Simulation summary

Formula	Space group	System	Method	Remark	E$_{surf}$ [J m-2]
tetragonal Na$_3$GaI$_4$(100) surface	I4/mmm, no. 139	6.4 Å film	HSE06	-	0.1
tetragonal Sc$_4$RhPd$_3$(110) surface	P4/mmm, no. 123	11.3 Å film	r²SCAN+SOC	doubtful: it includes the strain energy of another functional's geometry	1.3